DFT results

We ran DD-PBE0 on HSE06 geometries on the C_Si-K_i complex in quartz (silica) in P3221 (charge 0, spin 1/2, about C1 symmetry, nucleus: Si with 4 O at 1.60 to 1.64 Å, 2.67 Å from the atom with the most spin) and found that its Voronoi atomic spin population ρ is 0.003 electrons.